Computed values

Formula; System; Functional; Remark; Core-level C 1s binding-energy shift (relative to C bonded to H, C and N in gaseous IMe) [eV]; Initial-state part of the C 1s shift (relative to C bonded to H, C and N in gaseous IMe) [eV]; Final-state (screening) part of the C 1s shift (relative to C bonded to H, C and N in gaseous IMe) [eV]
dried amorphous SiO2 substrate with exposed, strained silicon sites and 1.4 × 10¹⁴ free OH groups per cm²; "C atom (bonded to H, C and N; one of 2 alike) of intact adsorbed 1,3-dimethylimidazol-2-ylidene, 0.69 nm⁻² coverage"; r2SCAN ΔSCF on r2SCAN+rVV10 geometries; "not checked against measurements; one small patch, and a learned potential made the glass; the surface is metastable, as it has a lower form"; 1.47; 2.11; -0.64